* amorphous InGaZnO4 of low density (5.53 g/cm³), O atom (bonded to 1 In and 2 Zn at 1.85 to 2.03 Å), defect-free, quenched sample 4: r²SCAN with semicore states (remark: such values missed their lab check; a learned potential made the glass) ¹⁷O C_Q 4.95 MHz